Calculations on TiVMoPt [F-43m] with PET-MAD-S 1.6 (machine-learned potential) yield a wavenumber of the lowest-lying optical phonon at the Brillouin zone centre (negative if imaginary) of 149.8 cm-1.

With PET-OMat-S (machine-learned potential), we obtain for Au8Ag [I4/mmm, tetragonal] a wavenumber of the lowest-lying optical phonon at the Brillouin zone centre (negative if imaginary) of 58.42 cm-1.

Calculations on CoCu2Al [C2/m, monoclinic] with PET-OMat-S (machine-learned potential) yield a wavenumber of the lowest-lying optical phonon at the Brillouin zone centre (negative if imaginary) of 85.72 cm-1.

Calculations on Ag2Cu7Al3 [Imm2, orthorhombic] with EAM (force field) yield a wavenumber of the lowest-lying optical phonon at the Brillouin zone centre (negative if imaginary) of 56.64 cm-1.

Calculations on LiAgSO4 [I-4, tetragonal] with PBEsol yield a wavenumber of the lowest-lying optical phonon at the Brillouin zone centre (negative if imaginary) of 85.28 cm-1, an average high-frequency dielectric constant of 2.670, a n∞ (orientational average) of 1.634 and a Δn (ne − no) of 0.018.

With SevenNet-0 (machine-learned potential), we obtain for Sc4Ni2GaGe4 [C2/m] a wavenumber of the lowest-lying optical phonon at the Brillouin zone centre (negative if imaginary) of 51.80 cm-1.

Calculations on Zr2Co2Al [P4/mbm, tetragonal] with PET-OMat-S (machine-learned potential) yield a wavenumber of the lowest-lying optical phonon at the Brillouin zone centre (negative if imaginary) of 88.48 cm-1.

With PET-OMat-S (machine-learned potential), we obtain for TaCo4Ga3 [I4/mmm] a wavenumber of the lowest-lying optical phonon at the Brillouin zone centre (negative if imaginary) of 135.9 cm-1.

With PBEsol, we obtain for Sc2AgGa2 [C2/m, monoclinic] a wavenumber of the lowest-lying optical phonon at the Brillouin zone centre (negative if imaginary) of 68.95 cm-1.

With PBEsol, we obtain for Sc3NiZn2 [P4/mmm, tetragonal] a wavenumber of the lowest-lying optical phonon at the Brillouin zone centre (negative if imaginary) of 99.01 cm-1.

Calculations on MgCu6Zn6 [P6/mmm, hexagonal] with PBEsol yield a wavenumber of the lowest-lying optical phonon at the Brillouin zone centre (negative if imaginary) of 44.51 cm-1.

Calculations on Zr4AlC2Sb [P-6m2, hexagonal] with PBEsol yield a wavenumber of the lowest-lying optical phonon at the Brillouin zone centre (negative if imaginary) of 72.14 cm-1.

With PBEsol, we obtain for Ti2Pd3Ag [P4/mmm] a wavenumber of the lowest-lying optical phonon at the Brillouin zone centre (negative if imaginary) of 73.04 cm-1.

With PET-OMAD-S (machine-learned potential), we obtain for YScIn2N4 [I-4m2, tetragonal] a wavenumber of the lowest-lying optical phonon at the Brillouin zone centre (negative if imaginary) of 127.2 cm-1.

With PBEsol, we obtain for Cu3Al4 [R3m, rhombohedral] a wavenumber of the lowest-lying optical phonon at the Brillouin zone centre (negative if imaginary) of 59.76 cm-1.

With PBEsol, we obtain for TiNbVIr [F-43m, cubic] a wavenumber of the lowest-lying optical phonon at the Brillouin zone centre (negative if imaginary) of 183.2 cm-1.

With PBEsol, we obtain for Y2ScN3 [Immm, orthorhombic] (remark: doubtful: two programs disagree under PBEsol) a wavenumber of the lowest-lying optical phonon at the Brillouin zone centre (negative if imaginary) of -75.33 cm-1.

Calculations on Ti8AlSb2 [C2/m, monoclinic] with PBEsol yield a wavenumber of the lowest-lying optical phonon at the Brillouin zone centre (negative if imaginary) of 92.37 cm-1.

Calculations on NbNiSi [P4/nmm] with PBEsol yield a wavenumber of the lowest-lying optical phonon at the Brillouin zone centre (negative if imaginary) of 148.7 cm-1.

With SevenNet-l3i5 (machine-learned potential), we obtain for TaNiSi [P-62m] a wavenumber of the lowest-lying optical phonon at the Brillouin zone centre (negative if imaginary) of 76.36 cm-1.

With PET-OMAD-S (machine-learned potential), we obtain for Sr5Ca2 [C2/m, monoclinic] a wavenumber of the lowest-lying optical phonon at the Brillouin zone centre (negative if imaginary) of 48.56 cm-1.

Calculations on Hf2ZrN [Cmmm, orthorhombic] with PBEsol yield a wavenumber of the lowest-lying optical phonon at the Brillouin zone centre (negative if imaginary) of 119.6 cm-1.

Calculations on TaRh2Al [P4/mmm, tetragonal] with PBEsol yield a wavenumber of the lowest-lying optical phonon at the Brillouin zone centre (negative if imaginary) of 133.7 cm-1.

Calculations on Co3Zn [R-3m, rhombohedral] with SevenNet-l3i5 (machine-learned potential) yield a wavenumber of the lowest-lying optical phonon at the Brillouin zone centre (negative if imaginary) of 73.84 cm-1.